Computed values

Crystal & Symmetry & Theory & Permittivity at 633 nm (ε1) & Permittivity at 633 nm (ε2) \\
\hline
Al9Co3Nd2 & Cmcm & r2SCAN & 12 & 23 \\
Rh2MgAs & P4/mmm & r2SCAN & 4.3 & 21 \\
ZnNiMgY & F-43m & r2SCAN & -7.0 & 10 \\
Ni6NbTi & P-6m2 & r2SCAN & 14 & 46 \\
Mo4W5V & P4/mmm & r2SCAN & 0.13 & 26 \\
IrNb6Ta & Cmmm & r2SCAN & -10 & 29 \\
GaZnCuMg3Y3 & P-6 & r2SCAN & -6.5 & 21 \\
GaY3C & Pm-3m & r2SCAN & 7.9 & 16 \\
Al2MgGe2 & P-3m1 & r2SCAN & 29 & 7.1 \\
AlAu6Ge2 & C2/m & r2SCAN & -14 & 23 \\
Hf2Sc2N3 & C2/m & r2SCAN & 1.7 & 17 \\
Ni5HfP4 & Immm & r2SCAN & 2.0 & 17 \\
Zn4Au4Cu & I4/mmm & r2SCAN & -17 & 11 \\
CaLaPdPt & Amm2 & r2SCAN & 2.6 & 13 \\
Ba2Pd4AgBi3 & P-4m2 & r²SCAN+rVV10 & -2.2 & 12 \\
Ga2AgCa & Cmcm & r2SCAN & -6.1 & 20 \\